[HSE06] monoclinic Tl₂RbClBr₂ [No. 8]: mean distance from Tl to its 6 nearest neighbours = 3.352 Å, mean distance from Rb to its 6 nearest neighbours = 3.405 Å